Task: estimate the rev-vdW-DF2 result for the reaction Rh(Cp)* + O* → Rh* + cyclo[CH(O)CHCHCHCH]* on Rh(111) (remark: the saddle is only one stage's, and another may be higher; DFT didn't follow the whole path).
Answer: breaking Rh-C bond distance at the TS 2.20 Å, d(C–O) at the transition state for the incipient bond 2.03 Å, imaginary frequency of the transition state (magnitude, rigid slab) 370 cm⁻¹, total net Bader charge of the adsorbed species in the TS geometry -0.34 e and ZPE(TS) − ZPE(reactant state) -0.10 eV